With r2SCAN, we obtain for AuCu3Y2Ge4 [P-4m2] an interband ε2 (3 eV) of 14 and an interband ε2 (5 eV) of 9.1.
With r2SCAN, we obtain for ZnNi4Ca2Sb3 [P-4m2] a nearest neighbours (Ni–Sb) of 2.47 Å, a nearest neighbours (Ni–Zn) of 2.48 Å and a nearest neighbours (Ca–Sb) of 3.25 Å.
With r2SCAN, we obtain for Pt6AlGe [P4/mmm] a mean Bader charge (Pt) of -0.50 e, a mean Bader charge (Al) of 2.19 e and a mean Bader charge (Ge) of 0.80 e.
With r2SCAN, we obtain for BP3N6 [P21/c] a nearest neighbours (B–N) of 1.55 Å and a nearest neighbours (P–N) of 1.55 Å.
With r2SCAN, we obtain for Au4NiSc5 [P4/mmm] an elastic constant (C11) of 158 GPa, an elastic constant (C12) of 91.8 GPa, an elastic constant (C13) of 97.3 GPa, an elastic constant (C33) of 157 GPa, an elastic constant (C44) of 48.3 GPa and an elastic constant (C66) of 49.3 GPa.
Calculations on In4GeSb2Po [I-42m] with r²SCAN+rVV10 yield an interband ε2 (0.5 eV) of 3.0, an interband ε2 (0.75 eV) of 3.1, an interband ε2 (1 eV) of 3.5, an interband ε2 (1.25 eV) of 4.7, an interband ε2 (1.5 eV) of 11 and an interband ε2 (2 eV) of 13.
With r2SCAN, we obtain for Mo6W5Nb [Immm] a resistivity times mean free path along worst axis of 10.5 ×10⁻¹⁶ Ω m².
Calculations on GaNi6Ge [Fm-3m] with r2SCAN yield a bulk modulus of 209 GPa.